First-principles data

Compound & System & Theory & Remark & Cl 2p3/2 binding energy (referenced to the vacuum level of the adsorbate-free surface, calibrated to one measured line) [eV] \\
\hline
amorphous HfO2 with 6.7 OH groups/nm² & Cl atom (bonded to Nb; Cl-Nb 2.32 Å; one of 3 alike) of intact adsorbed NbCl5, at a coverage of 0.84/nm² & HSE06 ΔSCF on r2SCAN+rVV10 geometries & its lab check passed, but had no case like this; one small patch, and a learned potential made the glass; a bond of the surface opens & 202.83 \\